Computed values

formula	system	method	remark	result
a-HfO2 with an OH site density of 6.7 sites/nm²	reaction O-H* + ZrCl4 → O-ZrCl3* + HCl at a full inhibitor layer of butanethiol (bound by BuSH + OH* → C4H9S* + H2O; 3.3 per nm²), 10 Pa gas pressure, 1.19 nm² cell	transition-state theory on rev-vdW-DF2//r²SCAN+rVV10	not checked against measurements; from a constrained structure, not a true saddle; one patch of a glass that a learned potential made; with estimated vibrations	Arrhenius E_a of the reaction from the adsorbed state at 250 °C 0.73 eV; lg(k/s⁻¹) for the reaction starting from the adsorbed state, 250 °C 6.1; log10 of the reactive sticking coefficient at 250 °C -0.6
NH2-functionalized α-cristobalite SiO2(101) (4.9 groups nm⁻²)	reaction N-H* + RuCp2 → N-Ru(C5H5)* + CpH (RuCp2 = bis(cyclopentadienyl)ruthenium), 10 Pa gas pressure, 1.63 nm² cell	transition-state theory on ωB97M-V//r²SCAN+rVV10	r2SCAN+rVV10 missed its lab check on sticking probabilities; a higher saddle may lie on the way; the slab has a lower form; the surface is metastable, as it has a lower form	Arrhenius E_a of the reaction from the adsorbed state at 250 °C 2.85 eV; lg(k/s⁻¹) for the reaction starting from the adsorbed state, 250 °C -15.3; log10 of the rate constant of the reverse reaction in s⁻¹ at 250 °C 6.6; log10 of the reactive sticking coefficient at 250 °C -24.6
bare (110) face of tungsten	reaction MoOF4 → MoOF3* + F* at a full inhibitor layer of butanethiol (bound by BuSH → C4H9S* + ½ H2; 6.1 per nm²), 10 Pa gas pressure, 1.48 nm² cell	transition-state theory on optB88-vdW//r²SCAN+rVV10	not checked against measurements; from a constrained structure, not a true saddle; the adsorbed precursor is ionized, so this holds only at about one per cell; the top may be a constrained point on the way into the layer; with estimated vibrations	Arrhenius E_a of the reaction from the adsorbed state at 400 °C 1.99 eV; lg(k/s⁻¹) for the reaction starting from the adsorbed state, 400 °C -2.8